First-principles data

With r²SCAN+rVV10, we obtain for V/N co-substituted tetragonal ZrO2 of space group P42/nmc, with V on 6.25% of cation sites and N on 3.12% of anion sites (cell and ions relaxed to zero stress, single Zr30V2O62N2 SQS cell) an effective coordination number of V of 4.0, a mean V bond length of 1.783 Å, an effective coordination number of Zr of 6.5, a mean Zr bond length of 2.143 Å, an effective coordination number of O of 3.1 and a mean O bond length of 2.116 Å.